SCAN+rVV10 run on Rh3Ru (110) [P4/mmm, No. 123], 3.8 Å thick film (remark: doubtful: it includes the strain energy of another functional's geometry) finished: surface energy = 3.11 J/m2
WC run on AlTaSi (0001) [P3_212, No. 153], 9.0 Å thick film (remark: doubtful: it includes the strain energy of another functional's geometry) finished: surface energy = 2.19 J/m2
PBEsol run on Cu2Mg2Ca (001) [C2/m, No. 12], 10.0 Å thick film finished: surface energy = 0.92 J/m2
HSEsol+SOC run on AuRh2La2 (100) [P4/mbm, No. 127], 7.4 Å thick film (remark: doubtful: it includes the strain energy of another functional's geometry) finished: surface energy = 1.28 J/m2
LDA run on ordered Li2S0.5Se0.5 (101) [P4/mmm, No. 123], 13.4 Å thick film (remark: doubtful: it includes the strain energy of another functional's geometry) finished: surface energy = 0.41 J/m2
r²SCAN run on AlSiP3 [Pnma], (100) surface, 5.9 Å film (remark: doubtful: the cells may differ in a second way, such as a distortion that only some of them made, so their differences needn't come from the stated change) finished: surface energy = 0.57 J/m2
MACE-MPA-0 (machine-learned potential) run on SnCrO4 (100) [I-4m2, No. 119], 5.7 Å thick film finished: surface energy = 0.76 J/m2
LDA run on In2GeTe (110) [I-42d, No. 122], 9.0 Å thick film (remark: doubtful: it includes the strain energy of another functional's geometry) finished: surface energy = 0.54 J/m2
HISS run on NiIr3 (110) [P4/mmm, No. 123], 3.8 Å thick film (remark: doubtful: it includes the strain energy of another functional's geometry) finished: surface energy = 3.41 J/m2
LDA run on Ag2PdBa (11-20) [R-3m, No. 166], 9.3 Å thick film finished: surface energy = 1.12 J/m2
PET-OMat-S (machine-learned potential) run on Al3Sc5 (100) [I4/mmm, No. 139], 6.5 Å thick film finished: surface energy = 1.13 J/m2
PET-OMat-S (machine-learned potential) run on Ti3Te (111) [Pm-3m, No. 221], 14.1 Å thick film finished: surface energy = 1.06 J/m2
HISS run on In3Ga2As2Sb3 [I-4m2], (100) surface, 4.4 Å film (remark: doubtful: it includes the strain energy of another functional's geometry) finished: surface energy = 0.44 J/m2
vdW-DF2 run on Sc3Cu [Pnma], (100) surface, 9.2 Å film (remark: doubtful: it includes the strain energy of another functional's geometry) finished: surface energy = 1.19 J/m2
PBEsol run on MnFe2Ni2 [P4/mmm], (110) surface, 3.5 Å film finished: surface energy = 2.75 J/m2
PET-MAD-S 1.6 (machine-learned potential) run on Zn2SnCs2Te4 (010) [C2/m, No. 12], 9.0 Å thick film finished: surface energy = 0.26 J/m2